Calculated properties

Calculations on Mg2 Sc1 Zn1 in #139 with r2SCAN yield a formation enthalpy of -0.20 eV atom⁻¹.
With LDA, we obtain for an In-on-Ag substitution in B11 TiAg in #129 (1 of 16 replaced) (remark: doubtful: it includes the strain energy of another functional's geometry) a substitution energy E_sub of -0.26 eV.